Calculated properties

DFT-r2SCAN gives CoPbF6 (space group R-3, rhombohedral) a near-Fermi-level density of states (DOS, window half-width ≈ 0.2 eV) of 0.360 states/eV per atom, a spin polarization P close to the Fermi level of -93.96 %, a G_H of 23.54 GPa, a Young's modulus (Voigt–Reuss–Hill average) of 54.28 GPa, an elastic tensor component C11 of 48.36 GPa and an elastic tensor component C12 of -3.33 GPa. DFT-HSE06 gives TiO3 (space group P6322) (on the lattice of IrO3) a calculated band gap of 0.00 eV. r2SCAN+SOC predicts that Sn3Pb3C4Ge2 (space group Cm) has a volume of 21.0 A^3/atom. MS-B86bl gives ordered Ta1.5Nb0.5Mo (space group P4/mmm, tetragonal) a near-Fermi-level density of states (DOS, window half-width ≈ 0.2 eV) of 0.933 states/eV per atom. DFT-HSE06 predicts that AgSn2 (space group I4/mcm, tetragonal) has a near-Fermi-level density of states (DOS, window half-width ≈ 0.2 eV) of 0.396 states/eV per atom. DFT-HSE06 predicts that HgS (space group Pmmn) (on the lattice of HgSe) has a calculated band gap of 0.82 eV. When unstrained HgS (phase not stated) is measured, the band gap is 2.0 eV (pigment vermilion). WC predicts that MgPtAgIn (space group F-43m, cubic) has a near-Fermi-level density of states (DOS, window half-width ≈ 0.2 eV) of 0.295 states/eV per atom and a mean Fermi speed of 11.53 10⁵ m/s. DFT-r2SCAN predicts that BeHg2TeSe2 (space group Cmc21, orthorhombic) has a maximum zone-centre vibrational frequency of the computational cell of 491.6 cm^-1 and an energy of mixing ΔE_mix (reference states: BeHg2Te3 and BeHg2Se3, both in space group Cmc21) of 15.10 meV atom⁻¹. DFT-r2SCAN gives ordered Mg0.75Zn0.25O (space group R-3m, rhombohedral) (+1.6% uniaxial deformation along [1-100], cell otherwise fixed) a mean nearest-neighbor separation of 2.107 angstrom, a shortest bond length from Zn to its first coordination sphere of 2.139 angstrom and a longest center-to-vertex distance in the Zn coordination polyhedron of 2.158 angstrom. PET-OMat-S (machine-learned potential) predicts that Al2Ir (space group C2/m, monoclinic) has a B_0 of 113 GPa. DFT-PBEsol predicts that ZnSiPAs (space group I212121, orthorhombic) (remark: without LO-TO splitting) has a highest phonon wavenumber at q = 0 (without LO–TO splitting) of 459 cm^-1. r2SCAN+SOC predicts that Pt2Te (space group P63/mmc, hexagonal) has a near-Fermi-level density of states (DOS, window half-width ≈ 0.2 eV) of 0.493 states/eV per atom. DFT-r2SCAN predicts that MoRu (space group P4/nmm) has a ρ of 10.94 g/cm³, a mean nearest-neighbor separation of 2.560 angstrom, a unit cell dimension a of 3.162 angstrom, a c of 5.984 angstrom and a mean Mo-site bond distance (CN = 8) of 2.680 angstrom. PBEsol+DMFT gives NbAg4 (space group I4/m, tetragonal) ((001) biaxial strain, ε = -1%) a maximum long-time d-shell magnetic moment in the paramagnetic phase of 0.803 μB, a largest instantaneous d-shell magnetic moment of 2.009 μB and a ratio of the quasiparticle effective mass to the band mass of 1.480. MACE-MPA-0 (machine-learned potential) gives BaBe2P2 (space group I4/mmm) a formation energy from the elements of -0.70 eV/atom. SevenNet-0 (machine-learned potential) gives Nb8NiRu3 (space group C2/m, monoclinic) (remark: doubtful: it relaxed to a cell whose proportions differ from the given one's by over 8%) a Debye temperature from elastic constants of 152.3 K. optB88-vdW gives CsSiS3 (space group P-1, triclinic) (+0.75% [100] uniaxial strain) a calculated band gap of 2.21 eV. DFT-r2SCAN predicts that CsYZnSe3 (space group Cmcm) (remark: without LO-TO splitting) has a highest phonon wavenumber at q = 0 (without LO–TO splitting) of 238 cm^-1. r2SCAN+D3(BJ) gives Li2HfBr6 (space group P-31m, trigonal) a lowest ω_opt(Γ) (< 0 if imaginary) of 64.02 cm^-1. r2SCAN+D3(BJ) predicts that Ti2SnAsTe2 (space group P-4m2) has a lowest ω_opt(Γ) (< 0 if imaginary) of 76.08 cm^-1. DFT-HSE06 gives Zn5Si (space group P-62m) (on the lattice of Cu5Si) (remark: doubtful) a near-Fermi-level density of states (DOS, window half-width ≈ 0.2 eV) of 0.320 states/eV per atom. PET-MAD-S 1.6 (machine-learned potential) predicts that ordered Mg0.25Hg0.75S (space group P-4m2, tetragonal) has a lowest ω_opt(Γ) (< 0 if imaginary) of 21.85 cm^-1, a mean κ_lat (T = 300 K) of 1.191 W/(m·K), an in-plane (⊥ c) lattice thermal conductivity at room temperature of 1.402 W/(m·K), a c-axis κ_lat at room temperature of 0.770 W/(m·K) and a mean phonon thermal conductivity κ_ph at room temperature, excluding phonon-isotope scattering of 1.211 W/(m·K). DFT (LDA) predicts that W3ZrTi2N6 (space group P4/mmm, tetragonal) has a near-Fermi-level density of states (DOS, window half-width ≈ 0.4 eV) of 0.548 states/eV per atom. DFT-HSE06 predicts that Sr4Ir2Pt2C3N (space group Fmmm, orthorhombic) has a calculated band gap of 0.00 eV.